eta-AuSn₄ (space group Ccce), +1.5% axial strain in the [100] direction; GGA-PBEsol (remark: doubtful); energy relative to the unstrained cell: 0.788 meV/atom
In2 S1 Y2 (space group R3̄m), biaxially strained by +2% in the (0001) plane, cell otherwise fixed; PET-MAD-S 1.6 (machine-learned potential); energy relative to the unstrained cell: 7.188 meV/atom; mean in-plane stress, positive in tension: 2.088 GPa
RbSiH2 (space group C2), +2% biaxial strain in the (100) plane, other dimensions held; GGA-PBEsol; energy relative to the unstrained cell: 1.397 meV/atom; mean in-plane stress, positive in tension: 0.464 GPa
C1 N1 V1 W3 (space group Imm2), (010)-plane biaxial strain: -1.5%; PET-MAD-S 1.6 (machine-learned potential); energy relative to the unstrained cell: 10.78 meV/atom; mean in-plane stress, positive in tension: -10.26 GPa
HgZn4S5 (space group I-4), +1.6% biaxial strain in the (001) plane; Stillinger-Weber (force field); energy relative to the unstrained cell: 2.853 meV/atom; mean in-plane stress, positive in tension: 1.360 GPa
Hf1 O4 Sn1 (space group C2/c), (100)-plane biaxial strain: +1.5%; r²SCAN; energy relative to the unstrained cell: 6.494 meV/atom; mean in-plane stress, positive in tension: 5.946 GPa
S3 Se3 Sn2 Zr1 (space group P3m1), +1.5% axial strain in the [112̄0] direction; r2SCAN+D3(BJ); energy relative to the unstrained cell: 1.898 meV/atom; uniaxial stress, positive in tension: 1.640 GPa
Cs1 O2 Tl1 (space group R3̄m), (0001)-plane biaxial strain: -0.75%; r2SCAN+D3(BJ)-ATM; energy relative to the unstrained cell: 1.202 meV/atom; mean in-plane stress, positive in tension: -1.429 GPa
ZnO (zinc(II) oxide) (space group F4̄3m), (110)-plane biaxial strain: +1.6%; Tersoff (force field); energy relative to the unstrained cell: 4.784 meV/atom; mean in-plane stress, positive in tension: 4.143 GPa
ordered Sn₀.₅Si₀.₅O₂ (space group Cmmm), +2% axial strain in the [001] direction; PET-OMat-S (machine-learned potential); energy relative to the unstrained cell: 4.038 meV/atom; uniaxial stress, positive in tension: 6.343 GPa
SiO₂ (silicon dioxide) (space group C222₁), +1.5% axial strain in the [001] direction; GGA-PBEsol; energy relative to the unstrained cell: 0.421 meV/atom; uniaxial stress, positive in tension: 0.568 GPa
CsInW2O8 (space group P-3m1), -3% biaxial strain in the (10-10) plane, other dimensions held; r²SCAN; energy relative to the unstrained cell: 8.357 meV/atom; mean in-plane stress, positive in tension: -2.355 GPa
As1 Ga1 In5 P5 (space group P3m1), (112̄0)-plane biaxial strain: +2%; GGA-PBEsol; energy relative to the unstrained cell: 7.620 meV/atom; mean in-plane stress, positive in tension: 2.375 GPa
Au1 Br1 Ca2 O2 (space group R3̄m), (0001)-plane biaxial strain: -4.5%; vdW-DF3-opt2; energy relative to the unstrained cell: 33.27 meV/atom; mean in-plane stress, positive in tension: -6.226 GPa
CaF₂ (calcium fluoride) (space group Fm3̄m), -1.5% axial strain in the [110] direction; PET-OMat-S (machine-learned potential); energy relative to the unstrained cell: 0.912 meV/atom; uniaxial stress, positive in tension: -1.394 GPa
Ga1 In1 S3 (space group Cmc2₁), (010)-plane biaxial strain: -1.5%; r2SCAN+D3(BJ); energy relative to the unstrained cell: 4.459 meV/atom; mean in-plane stress, positive in tension: -2.183 GPa
antifluorite lithia, (110)-plane biaxial strain: +0.8%; r2SCAN+D3(BJ)-ATM; energy relative to the unstrained cell: 0.664 meV/atom; mean in-plane stress, positive in tension: 1.673 GPa
Al1 P1 S1 Zn1 (space group R3m), (101̄0)-plane biaxial strain: +2%; GGA-PBEsol; energy relative to the unstrained cell: 6.919 meV/atom; mean in-plane stress, positive in tension: 2.954 GPa
Si5 Sn1 (space group I4̄m2), +3% axial strain in the [001] direction; WC; energy relative to the unstrained cell: 6.402 meV/atom; uniaxial stress, positive in tension: 3.119 GPa
F6 Sn1 Sr1 (space group P312), [112̄0]–[11̄00] shear strain: +1.8%; r2SCAN+D3(BJ)-ATM; energy relative to the unstrained cell: 0.095 meV/atom; shear stress: 0.101 GPa
hexagonal InGaO₃ (space group P6₃/mmc), -1.5% axial strain in the [112̄0] direction; r2SCAN+D4; energy relative to the unstrained cell: 1.606 meV/atom; uniaxial stress, positive in tension: -3.022 GPa
WF₃ (tungsten trifluoride) (space group C2/m), (001)-plane biaxial strain: +1.6%; r2SCAN+rVV10; energy relative to the unstrained cell: 6.579 meV/atom; mean in-plane stress, positive in tension: 5.490 GPa
Sb2 Se2 Te1 (space group R3̄m), [112̄0]–[0001] shear strain: +1.5%; rVV10; energy relative to the unstrained cell: 0.585 meV/atom; shear stress: 0.414 GPa
C1 Hf2 N4 (space group P3̄m1), +2% axial strain in the [0001] direction; r²SCAN; energy relative to the unstrained cell: 4.171 meV/atom; uniaxial stress, positive in tension: 5.675 GPa
F6 Pd1 Ru1 (space group R3̄), (0001)-plane biaxial strain: +1%; SevenNet-0 (machine-learned potential); energy relative to the unstrained cell: 0.108 meV/atom; mean in-plane stress, positive in tension: 0.124 GPa
HgBe4S5 (space group I-4m2), -1% uniaxial strain along [110]; r²SCAN; energy relative to the unstrained cell: 0.483 meV/atom; uniaxial stress, positive in tension: -0.941 GPa
Cl2 Li1 O4 Sb3 (space group Amm2), (100)-plane biaxial strain: +3%; vdW-DF3-opt2; energy relative to the unstrained cell: 11.32 meV/atom; mean in-plane stress, positive in tension: 3.518 GPa
ordered Mg₀.₂Cd₀.₄Hg₀.₄Te (space group R3m), (0001)-plane biaxial strain: -1%; GGA-PBEsol; energy relative to the unstrained cell: 1.556 meV/atom; mean in-plane stress, positive in tension: -0.735 GPa
SiC (silicon carbide) (space group Cmmm), [010]–[100] shear strain: +6.75%; vdW-DF3-opt1; energy relative to the unstrained cell: 2.716 meV/atom; shear stress: 0.947 GPa
ordered Ge₀.₇₅Si₀.₂₅ (space group P4̄m2), uniaxial [001] strain of +3%, laterally clamped; GFN1-xTB (tight binding); energy relative to the unstrained cell: 6.884 meV/atom; uniaxial stress, positive in tension: 3.050 GPa
B1 In1 N2 (space group P4̄m2), (110)-plane biaxial strain: +1.5%; GGA-PBEsol; energy relative to the unstrained cell: 4.653 meV/atom; mean in-plane stress, positive in tension: 5.078 GPa
CrB-type niobium monoboride, (010)-plane biaxial strain: +3%; PET-OMat-S (machine-learned potential); energy relative to the unstrained cell: 34.22 meV/atom; mean in-plane stress, positive in tension: 15.22 GPa